We ran r2SCAN+rVV10//rev-vdW-DF2 on Si2H6* → SiH3SiH2* + H* on Mo(110) precovered with 3.6 Br/nm² (periodic surface cell of 1.12 square nanometres) (remark: the same calculation in rev-vdW-DF2 missed its lab check on clean surfaces' barriers; an adsorbate has partly split; it may split as it lands; a reactant or product has no intact minimum; further bonds break past the saddle) and found that its forward activation barrier from the adsorbed reactant is 0.04 eV.